Simulation summary

Bi3IrSi4Te12 (space group R3) by r²SCAN+rVV10 → ρ 6.45 g/cm^3, atomization energy per atom 3.42 eV/atom